Simulation summary

Formula & Space group & Theory & Volume per atom [Å3/atom] \\
\hline
Mg7Ag & Fm-3m & r²SCAN & 21.3 \\
Mn$_2$Fe$_{21}$B$_6$ & #225 & r²SCAN & 10.5 \\
Ba$_2$NiH$_6$ & #64 & r²SCAN & 13.7 \\
Ba2CeCu2Se5 & No. 12 & r2SCAN+rVV10 & 25.9 \\